Compound  Symmetry  observed  Functional  Birefringence  Refractive index
Cs$_3$LiSi$_4$As$_4$Te$_4$  #160  -  r2SCAN, of the electrons alone, at long wavelengths  0.053  1.849
stoiberite (Cu$_5$V$_2$O$_{10}$)  -  -  HSE06, on the structure from r2SCAN+U, of the electrons alone, at long wavelengths  0.142  2.143
WO$_3$ (tungsten oxide)  #14  WO3 (phase not stated): refractive index = 2 (at 2000 nm, thin-film databook value)  r2SCAN+U, of the electrons alone, at long wavelengths  0.276  2.297
LiBiS2  P3m1  -  r2SCAN, of the electrons alone, at long wavelengths  0.743  2.732
Hg3SnO2F6  R-3m  -  B3LYP, of the electrons alone, at long wavelengths  0.351  1.773
wurtzite CdSe  -  size of the birefringence = 0.019 (single crystal, positive (ne > no)), refractive index = 2.65 (at 589 nm)  HSEsol, of the electrons alone, at long wavelengths  0.021  2.476
Ba$_3$Y$_2$O$_6$ (barium yttrium oxide)  #139  -  r2SCAN, of the electrons alone, at long wavelengths  0.067  1.965
NaAlTi7O16  Pmm2  -  B3LYP, of the electrons alone, at long wavelengths  0.663  1.943
Lu4Hf3O12  P-1  -  PBE0, of the electrons alone, at long wavelengths  0.029  1.978
In$_2$AlP$_3$ (indium aluminum phosphide)  #156  -  r2SCANh, of the electrons alone, at long wavelengths  0.019  2.870
CaOs$_2$O$_6$ (calcium osmium oxide)  #162  -  HSE06, on the structure from r2SCAN, of the electrons alone, at long wavelengths  0.837  2.410
NaCdBSe$_3$  #2  -  r2SCANh, of the electrons alone, at long wavelengths  0.451  2.243
Sr$_2$Nb$_2$O$_7$ (strontium niobium oxide)  #46  Sr2Nb2O7 (Cmc21): refractive index = 2.06 (at 589 nm, least principal value)  r2SCAN, of the electrons alone, at long wavelengths  0.066  2.143
SrZnSiS$_4$  #144  -  r2SCAN, of the electrons alone, at long wavelengths  0.011  2.185
ScTaO$_4$ (scandium tantalum oxide)  #12  -  r2SCAN0, of the electrons alone, at long wavelengths  0.068  1.904
CaMg$_5$Ta$_2$O$_2$N$_6$  #100  -  r2SCAN, of the electrons alone, at long wavelengths  0.008  2.616
BaLa$_2$O$_4$ (barium lanthanum oxide)  #227  -  r2SCAN, of the electrons alone, at long wavelengths  0.000  1.928
HgAsP  #33  -  r2SCANh, of the electrons alone, at long wavelengths  0.020  3.416
Si$_4$C$_3$  #199  -  r2SCANh, of the electrons alone, at long wavelengths  0.000  2.895
Sr2PaP3  C2/c  -  r2SCAN, of the electrons alone, at long wavelengths  0.337  3.241
Gd$_3$ScO$_6$ (gadolinium scandium oxide)  #36  -  HSE06, on the structure from r2SCAN, of the electrons alone, at long wavelengths  0.045  1.990
BaRe$_2$O$_8$ (barium rhenium oxide)  #147  -  r2SCAN, of the electrons alone, at long wavelengths  0.008  1.597
Mo$_3$Si$_4$As$_4$Se$_2$S$_6$  #8  -  r2SCAN, of the electrons alone, at long wavelengths  1.068  3.088
ZnAl$_2$GeN$_4$  #121  -  r2SCAN, of the electrons alone, at long wavelengths  0.003  2.204